AlCpCl2(ads) → AlCl₂(ads) + C5H5(ads) on Al/Ru-terminated RuAl (110)
functional: rev-vdW-DF2
breaking Al-C bond distance at the TS: 2.73 Å
magnitude of the TS imaginary frequency with the slab atoms held fixed: 165 1/cm
net Bader charge of the adsorbate at the transition state: -0.29 e
zero-point energy correction to the forward activation energy: -0.04 eV